GeBiSbTe4, Hf substituting for Sb in a sheet, 1 in 4 by DFT (PBEsol) (remark: doubtful) => cell spin magnetic moment 0.298 μB, largest atomic spin magnetic moment 0.045 μB